Computed values

DFT-r2SCAN gives Li8N2Te (I41md) a density of 2.61 g/cm³ and a cohesive energy of 2.85 eV/atom. DFT-PBE gives Hf5Fe2O13 (P2/m) a density of 7.38 g/cm³ and a cohesive energy of 7.01 eV/atom. DFT-r2SCAN gives monoclinic ruthenium tetraphosphide a density of 4.56 g/cm³, an energy above competing phases of 359 meV/atom, a cohesive energy of 4.14 eV/atom and a states at Fermi level of 0.36 per eV per atom. As measured, it has a density of 4.86 g/cm³ (r (CdP4 type), 298 K, X-ray density). r2SCAN+rVV10 gives orthorhombic copper metagermanate a density of 5.23 g/cm³, an energy above competing phases of 61 meV/atom and a cohesive energy of 4.75 eV/atom. In the lab, CuGeO3 (Pmma) shows a density of 5.11 g/cm³. r2SCAN+rVV10 predicts that C17F4 (P3m1) has a density of 2.03 g/cm³, a cohesive energy of 6.88 eV/atom and a states at Fermi level of 0.004 per eV per atom. DFT-r2SCAN predicts that PaRhAs (P63/mmc) (no spin) has a density of 11.62 g/cm³, a cohesive energy of 5.93 eV/atom and a states at Fermi level of 1.239 per eV per atom. DFT-r2SCAN predicts that Zr2SiO6 (C2/c) has a density of 5.36 g/cm³, an energy above competing phases of 76 meV/atom and a cohesive energy of 7.13 eV/atom. DFT-r2SCAN gives AlRuZr (Cmcm) a density of 7.30 g/cm³, an energy above competing phases of 75 meV/atom, a cohesive energy of 5.84 eV/atom and a states at Fermi level of 0.73 per eV per atom. DFT-r2SCAN gives niobium(IV) bromide (C2/m) a density of 4.43 g/cm³, an energy above competing phases of -11 meV/atom and a cohesive energy of 3.42 eV/atom. In experiments on NbBr4 (orthorhombic), the density is 4.65 g/cm³. DFT-r2SCAN gives CuNi2H4P2O10 (P2_1/c) a density of 3.79 g/cm³ and an energy above competing phases of 14 meV/atom. r2SCAN+U gives magnesium dimolybdate (R-3m) a density of 2.61 g/cm³ and an energy above competing phases of 22 meV/atom. DFT-r2SCAN gives Mn2CrCs3As3 (Cmme) a density of 4.90 g/cm³, a cohesive energy of 2.85 eV/atom and a states at Fermi level of 0.106 per eV per atom.